Calculated properties

| formula | space group | method | theoretical energy band gap [eV] |
|---|---|---|---|
| Pb2OsO4 | P4_2/mbc | HSE06 | 1.27 |